compound	case	theory	remark	C_Q (e²qQ/h) of ¹⁷O [MHz]
InGaZnO4 with an amorphous structure	O atom (bonded to 1 In, 1 Ga and 1 Zn; 3.63 Å from the defect) at interstitial H (charge -1; as a hydroxyl; nearest metals Zn at 2.4 Å, Zn at 2.4 Å, Zn at 2.4 Å, Zn at 2.9 Å and Zn at 3.0 Å)	LAK on r²SCAN geometries	such values missed their lab check; a learned potential made the glass; metals trap two of the electrons, and in HSE06 such forms are almost never as stable as charge +1; includes a lasting rearrangement of the glass	-3.98